DFT results

r²SCAN+rVV10 gives the reaction SiH2CH3* + H* → SiH2* + CH4(g) (elimination from an adsorbed fragment; the group's CH3 leaves with the other site's H) at two bonded surface atoms (Ge-SiH2CH3 and Ge-H) on otherwise hydrogen-terminated Ge(110) surface (1.36 nm² simulation cell) (remark: other bonds change too) a ZPE correction to the reaction energy, with separated products as the final state of 0.02 eV. r²SCAN+rVV10 predicts that the reaction Si-O + H2S → Si-SH + H-O of one molecule with one Si-O bond in amorphous HfSiO4 (at one 1.61 Å bond picked for a low transition state and for a low product, with the attacked Si bonded to 4 O, and the leaving O to 1 Si and 1 Hf at an angle of 137° to the bond) (remark: a learned potential made the glass; other bonds change too; the attacked bond doesn't fully break) has a zero-point contribution to the energy of reaction (referenced to the isolated molecule and pristine glass) of 0.14 eV. r²SCAN+rVV10 predicts that the reaction I* + H* → HI(g) (recombinative desorption) at the two atoms of one dimer (Si-I and Si-H) on otherwise chlorine-covered, 2×1-reconstructed (001) surface of silicon (computational cell spanning 2.36 nm^2) has a ZPE correction to the reaction energy, to the separated products of -0.10 eV. r²SCAN+rVV10 predicts that the etch step (*C)3Si• + CF3I(g) → (*C)3SiI + CF3(g) (the dangling bond taking I from CF3I) on (0001) face of 4H-SiC with one hydrogen atom bonded to every surface silicon atom (lateral cell size: 0.98 nm²) (remark: on the hexagonally stacked one of this polytype's two terraces) has a ZPE correction to the reaction energy (separated reactants → separated products) of -0.02 eV. r²SCAN+rVV10 predicts that the reaction C(CH3)3* → H* + CH2C(CH3)2(g) (β-hydride elimination; the group's β H atom goes to the As atom that bore the alkyl) at two atoms of one trimer (As-C(CH3)3 and bare As) on otherwise clean GaAs(111)B-2×2 (1.66 nm² cell) (remark: other bonds change too; the initial surface has a lower form) has a ZPE correction to the reaction energy, with separated products as the final state of -0.17 eV. r²SCAN+rVV10 gives the reaction GaCl3(g) → GaCl2* + Cl* (dissociative adsorption; GaCl2 goes to the P atom and Cl to the In atom) at two bonded surface atoms (bare In and bare P) on clean InP(111)A-2×2 (1.80 nm² cell) (remark: other bonds change too) a ZPE correction to the reaction energy, separated reactants → product of 0.02 eV. r²SCAN+rVV10 gives the reaction O-H* + O-Ta(NMe2)4* → (O)2Ta(NMe2)3* + HNMe2 (later ligand exchange; following O-H* + Ta(NMe2)5 → O-Ta(NMe2)4* + HNMe2; the grafted Ta is bonded to one O of the surface) on amorphous SiO2 with 4.1 OH per nm² (1.45 nm² cell) (remark: one patch of a glass that a learned potential made) a ZPE correction to the reaction energy, with separated products as the final state of -0.01 eV. r²SCAN+rVV10 gives the etch step (*N)(*O)2Si(NH2) + HF(g) → (*N)(*O)2SiF + NH3(g) (HF replacing NH2, with a neighbouring group of the surface as the proton's relay) on a-Si2N2O (1.7 NH2 nm⁻², 3.4 OH nm⁻², 3.4 NH nm⁻²) (fourfold-coordinated Si, initially 1.63/1.64 Å from its O neighbors and 1.71/1.72 Å from its N neighbors, 1.71 Å bond dissociates, 1.18 nm² simulation cell) (remark: its edge-sharing tetrahedra may be unusually reactive; one patch of a glass that a learned potential made; one site of one small amorphous model; the surface is metastable, as it has a lower form) a ZPE correction to the reaction energy (separated reactants → separated products) of 0.03 eV. r²SCAN+rVV10 predicts that the reaction SiH2Cl2(g) → SiHCl2* + H* (dissociative adsorption; SiHCl2 goes to the Sn atom and H to the Ge atom) at the two atoms of one dimer (bare Ge and bare Sn) on 2×1-reconstructed Ge(001), otherwise H-terminated (2.56 nm² simulation cell) (remark: one fragment hasn't reached its own site; other bonds change too; the product isn't quite the equation's) has a ZPE correction to the reaction energy, separated reactants → product of -0.05 eV. r²SCAN+rVV10 predicts that the etch step *Ni + *Cl → NiCl(g) (the Ni is an adatom, and takes Cl from the terrace) on Cl-covered Ni(111) (1.2 Cl atoms per nm² on the terrace) (in-plane supercell area: 0.83 nm2) (remark: the open-shell product is less sure) has a ZPE correction to ΔE_r to the separated products of -0.04 eV. r²SCAN+rVV10 gives the reaction O-H* + O-HfCl3* → (O)2HfCl2* + HCl (later ligand exchange; following O-H* + HfCl4 → O-HfCl3* + HCl; the grafted Hf is bonded to one O and one OH of the surface) on amorphous HfO2 with 6.7 OH per nm² (1.19 nm² cell) (remark: may be largely strain; one patch of a glass that a learned potential made) a ZPE correction to the reaction energy, with separated products as the final state of -0.13 eV.